First-principles data

crystal, case, theory, remark, result
"aminated (001) surface of monoclinic HfO₂ with bridging NH₂ and OH densities of 3.8 and 3.8 nm⁻², respectively", "reaction O-H* + MoCl5 → O-MoCl4* + HCl, simulation cell cross-section 1.06 nm²", r2SCAN+rVV10, this method missed its lab check on barriers; the adsorbed molecule has a nearly broken bond; the slab has a lower form, E_a from the adsorbed state 0.62 eV
amorphous SiO₂ surface bearing 4.1 OH groups per nm², "reaction Ru(tmm)(CO)3 → Ru(tmm)(CO)2* + CO (Ru(tmm)(CO)3 = tricarbonyl(trimethylenemethane)ruthenium) at a full inhibitor layer of phenylphosphonic acid (bound by PhPO3H2 + OH* → PC6H6O3* + H2O; 3.4 per nm²), simulation cell cross-section 1.45 nm²", ωB97M-V//r2SCAN+rVV10, "not checked against measurements; from a constrained structure, not a true saddle; one patch of a glass that a learned potential made; the slab has a lower form", "TS energy relative to separated reactants 5.12 eV; E_a from the adsorbed state 5.78 eV; shift of the transition-state energy by the inhibitor, inhibited less uninhibited surface, each at its best site 4.29 eV"
bare TiN(100), "bis(N,N'-diisopropylacetamidinato)manganese adsorbed, 1.78 nm² cell", r2SCAN+rVV10, -, "difference in cell dipole moment, after minus before adsorption (positive if its positive end points outward) 0.58 e Å; work function change ΔΦ on adsorption -0.61 eV; shift in the adsorption energy due to zero-point vibrations 0.08 eV; ΔS_ads (harmonic, 250 °C, 1 bar) -301 J/(mol K)"
bare W(110), "dimethylbis(methylcyclopentadienyl)hafnium adsorbed on a full inhibitor layer of bis(dimethylamino)dimethylsilane (bound by SiMe2(NMe2)2 → SiC4H12N* + C2H6N*; 1.3 per nm²), less one molecule per cell,, 1.48 nm² cell, gas at 10 Pa", transition-state theory on r2SCAN+rVV10, "not checked against measurements; the inhibitors move aside, over an unknown barrier; with estimated vibrations", "log10(θ) at adsorption-desorption equilibrium for the intact molecule, 250 °C, reactions ignored 0.0"
bare Ru(0001) surface, "reaction HfCp2Me2 → C12H15Hf* + H* (by C-H scission; HfCp2Me2 = bis(cyclopentadienyl)dimethylhafnium) at a full inhibitor layer of aniline (bound by aniline → C6H6N* + ½ H2; 1.9 per nm²), simulation cell cross-section 1.57 nm²", r2SCAN+rVV10, -, C–H distance between the reacting atoms in the transition state 1.46 angstrom; H–Ru distance between the reacting atoms in the transition state 1.65 angstrom; C–Ru distance between the reacting atoms in the transition state 2.11 angstrom
amorphous Al₂O₃ surface bearing 7.2 OH groups per nm², "H2O adsorbed on a full inhibitor layer of acetylacetone (enol) (bound by Hacac + OH* → C5H7O2* + H2O; 3.6 per nm²), simulation cell cross-section 1.11 nm²", transition-state theory on HSE06-D3(BJ)//r2SCAN+rVV10, r2SCAN+rVV10 missed its lab check on layers' densities and losses; one patch of a glass that a learned potential made; the slab has a lower form, Arrhenius E_des for intact molecular desorption at 250 °C 0.69 eV; log10 of the rate constant for non-dissociative desorption in s⁻¹ at 150 °C 8.0; log10 of the rate constant for non-dissociative desorption in s⁻¹ at 250 °C 9.6; log10 of the rate constant for non-dissociative desorption in s⁻¹ at 350 °C 10.6; log10 of the rate constant for non-dissociative desorption in s⁻¹ at 450 °C 11.4
"4H-SiC(0001), with one OH on each top Si atom", "reaction Ru(PhEt)(Et-chd) → Ru(PhEt)* + Et-chd (with further changes of bonds; Ru(PhEt)(Et-chd) = (1-ethyl-1,4-cyclohexadiene)(ethylbenzene)ruthenium), 0.98 nm² cell", r2SCAN+rVV10, not checked against measurements; on the hexagonally stacked one of this polytype's two terraces; other bonds change too, "reaction energy to the fully separated products, referenced to the separated reactants 1.78 eV"
bare Mo(110) surface, "reaction Mo(CO)6 → Mo(CO)5* + CO* at a full inhibitor layer of N,N-dimethylaniline (bound by PhNMe2 → C8H10N* + ½ H2; 2.0 per nm²), 1.54 nm² periodic slab, gas held at 10 Pa", transition-state theory on optB88-vdW//r2SCAN+rVV10, "not checked against measurements; from a constrained structure, not a true saddle; other bonds change too; with estimated vibrations", base-10 logarithm of the reverse rate coefficient in s⁻¹ at 250 °C -6.9
bare Cu(111) surface, "dichlorodimethylsilane adsorbed, 0.88 nm² periodic slab, gas held at 10 Pa", transition-state theory on r2SCAN+rVV10, -, "log10(θ) at adsorption-desorption equilibrium for the intact molecule, 250 °C, reactions ignored -7.3"
bare Pt(111) surface, "reaction C5H14NSi* → CH2* + C4H12NSi* at a full inhibitor layer of (dimethylamino)trimethylsilane (bound by SiMe3(NMe2) → SiC5H14N* + ½ H2; 1.8 per nm²), simulation cell cross-section 1.67 nm²", optB88-vdW//r2SCAN+rVV10, r2SCAN+rVV10 missed its lab check on layers' densities and losses, barrier height 0.80 eV
"β-Si3N4(0001) with 6.0 OH and 6.0 NH per nm², carrying the product of O-H* + Ru(cymene)(chd) → O-Ru(cymene)(chd·H)*", "reaction Ru(cymene)(chd·H)* + H2 → RuH(cymene)(chd·H)* + H* (with that H on an atom that held the fragment), simulation cell cross-section 1.50 nm²", r2SCAN+rVV10, the slab has a lower form, "d_TS(H–O) of the bond formed in the reaction 1.83 angstrom; d_TS(Ru–H) of the bond formed in the reaction 2.18 angstrom; H-H distance at the transition state, for a bond that the reaction breaks 0.78 angstrom; lower limit on the imaginary-mode wavenumber at the TS 341 cm^-1"
amorphous Ta₂O₅ surface bearing 4.7 OH groups per nm², "reaction O-H* + MoCp2H2 → O-MoH2(C5H5)* + CpH (MoCp2H2 = bis(cyclopentadienyl)dihydridomolybdenum), simulation cell cross-section 1.27 nm²", rev-vdW-DF2//r2SCAN+rVV10, not checked against measurements; one patch of a glass that a learned potential made; the slab has a lower form, "ΔE, separated reactants → adsorbed products -0.28 eV; reaction energy to the fully separated products, referenced to the separated reactants 1.01 eV; overall reaction energy, separated reactants to separated products (annealed surface) 0.90 eV; energy cost of desorbing the volatile by-product 1.29 eV"
"dimerized (100) face of Si₀.₅Ge₀.₅ (2×1 reconstruction, every dimer atom singly H-terminated)", "reaction Ge-H* + MoCl5 → Ge-Cl* + MoHCl4, 1.22 nm² periodic slab, gas held at 10 Pa", transition-state theory on HSE06-D3(BJ)//r2SCAN+rVV10, r2SCAN+rVV10 missed its lab check on sticking probabilities; one random arrangement of the alloy; with estimated vibrations, "log10 of the surface reaction rate constant relative to the adsorbed state, k in s⁻¹, T = 250 °C 6.2"
bare CoSi₂(111) slab with a Si-Co-Si top trilayer, "reaction Hf(NMe2)4 → C8H23HfN4* + H* (by C-H scission; Hf(NMe2)4 = tetrakis(dimethylamido)hafnium) at a full inhibitor layer of (dimethylamino)trimethylsilane (bound by SiMe3(NMe2) → SiC5H14N* + H*; 2.7 per nm²), 1.10 nm² periodic slab, gas held at 10 Pa", transition-state theory on optB88-vdW//r2SCAN+rVV10, "not checked against measurements; from a constrained structure, not a true saddle; with estimated vibrations", "log10 of the surface reaction rate constant relative to the adsorbed state, k in s⁻¹, T = 250 °C -31.8"
"bare (010) surface plane of NiSi (Pnma indexing, shortest cell edge along b)", "reaction C4H9S* → C4H9* + S* at a full inhibitor layer of butanethiol (bound by BuSH → C4H9S* + H*; 4.4 per nm²), simulation cell cross-section 1.13 nm²", r2SCAN+rVV10, the slab has a lower form, net Bader charge of the reacting Ni atom at the TS -0.45 e; net Bader charge of the reacting C atom at the TS -0.06 e; net Bader charge of the reacting S atom at the TS -1.03 e
"amorphous WO3 with 4.1 OH per nm² (a model of tungsten's native oxide), carrying the product of O-H* + RuCpEt(CO)2 → O-Ru(C5H5)(CO)2* + C2H6", "reaction Ru(C5H5)(CO)2* + H2 → RuH(C5H5)(CO)2* + H* (with that H on an atom that held the fragment, and then RuC7H6O2 leaves to the gas), 1.46 nm² periodic slab, gas held at 10 Pa", transition-state theory on HSE06-D3(BJ)//r2SCAN+rVV10, not checked against measurements; one patch of a glass that a learned potential made; the precursor's own reaction is doubtful, "k_B T² d ln k/dT for the reaction from the adsorbed state at 250 °C 1.18 eV; log10 of the surface reaction rate constant relative to the adsorbed state, k in s⁻¹, T = 250 °C 1.0; base-10 logarithm of the reverse rate coefficient in s⁻¹ at 250 °C 2.8; Arrhenius activation energy for desorption of the gaseous product at 250 °C 0.94 eV; common logarithm of k_des in s⁻¹ for the volatile product at 250 °C 8.9; log10 of the probability of reaction per gas-surface collision at 250 °C -12.2"